1. interstitial N atom beneath the Ru(10-10) surface, weakest-bound of 3 N_ads per cell (4.3 nm⁻²) taken to its lowest-energy N_sub site ≤ 2.15 Å deep, the rest remaining N_ads: rev-vdW-DF2 (remark: this method missed its lab check on pure metals) energy relative to the N adatom 1.51 eV
2. interstitial N atom beneath the Mo(100) surface, N coverage of 1.3 atoms/nm², most favorable site at most 2.15 Å beneath the surface: rev-vdW-DF2 (remark: this method missed its lab check on pure metals; run without spin, though it may be magnetic; reference state: run without spin, though it may be magnetic) energy relative to the N adatom 1.99 eV
3. N occupying a subsurface interstitial site under the tetragonal MoSi2(110) surface with mixed Mo/Si termination, weakest-bound of 5 N_ads per cell (9.3 nm⁻²) taken to its lowest-energy N_sub site ≤ 2.15 Å deep, the rest remaining N_ads: rev-vdW-DF2 (remark: this method missed its lab check on pure metals; the layer reconstructs the surface, and other reconstructions may be lower; a whole plane shifted sideways, so it may depend on the slab's size; reference state: metastable, as a structure with another adatom moved lies lower) energy relative to the N adatom -0.80 eV